Computed values

Crystal  Symmetry  Theory  Result
Al4MnRu3  I4/mmm, #139  r2SCAN  quadrupole coupling size (Al) 0.685 MHz; highest NQR line (Al) 0.201 MHz
Sr2YF8  P-1  r2SCAN  electron density of states mass 22 m_e; effective density of conduction states at 300 K 2.6e+21 per cm³; distance to the next conduction band of its spin 0.06 eV; hole mass 11 m_e; hole density of states mass 14 m_e; effective density of valence states at 300 K 1.4e+21 per cm³